Compound & Symmetry & Theory & Effective longitudinal optical phonon frequency [meV] \\
\hline
Sr$_3$Ga$_2$S$_6$ & C2/c & r²SCAN & 29 \\